DFT results

ZnCd3Ta2N6 in No. 12 by GGA-PBEsol (remark: doubtful: the cell and its end members may not have kept one structure) => alloy formation enthalpy from the C2/m parent compounds Cd2TaN3 and Zn2TaN3 8.092 meV per atom
Zn3CdTa2N6 in C2 by HSE (remark: doubtful: it includes the strain energy of another functional's geometry) => alloy formation enthalpy from the C2/m parent compounds Cd2TaN3 and Zn2TaN3 -43.95 meV per atom